| compound | space group | method | remark | formation enthalpy [eV atom⁻¹] | experiment |
|---|---|---|---|---|---|
| orthorhombic hafnium cadmium nitride (Hf₂CdN) | Cmcm | HSE06 | - | -0.95 | - |
| orthorhombic bismuth fluoride (BiF₃) | Cmcm | LDA | doubtful: it includes the strain energy of another functional's geometry | -2.67 | BiF3 (phase not stated): formation enthalpy -900 kJ/mol (298 K) |
| tetragonal Sc₂SbTe | P4/mmm | r²SCAN | - | -1.24 | - |
| monoclinic GaCd₂NaSeS₃ | Cm | PET-MAD-S 1.6 (machine-learned potential) | - | -0.96 | - |
| tetragonal intermetallic Ta₅Rh₂ | I4/mmm | LDA | doubtful: it includes the strain energy of another functional's geometry | -0.21 | - |
| tetragonal magnesium aluminum selenide (MgAl₂Se₄) | I-42m | r²SCAN+D3(BJ) | doubtful: it includes the strain energy of another functional's geometry | -1.14 | - |
| MgGeSb2 | I-42d | GGA-PBEsol | - | -0.04 | - |
| InGaSe3 | Cc | HSE06 | - | -0.67 | - |